Calculated properties

[HSE06 (partly with r2SCAN force constants) + T-matrix and Boltzmann transport] 3C-SiC, Fe_C center, Q = +3 e, N_unpaired = 3, Fe shifted off the lattice site (quasi-interstitial with adjacent vacancy), free-carrier scattering omitted, N_defect = 1 x 10^20 cm^-3 (remark: the same calculation in r2SCAN missed its lab check on dopants that give free carriers; the defect's scattering is probably a little low; leaves out scattering by the defect's spin or reorientation; may not be converged in the phonon mesh; from a small supercell, whose images affect the defect strongly): lattice thermal conductivity at 300 K (with only the defect's force-constant change) = 208 W/(m K)